Computed values

Formula; Space group; Method; Volume per atom [A^3/atom]
ScBeAs; P63/mmc; r2SCAN; 15.1
LaAgOF2; Pnma; r2SCAN; 17.1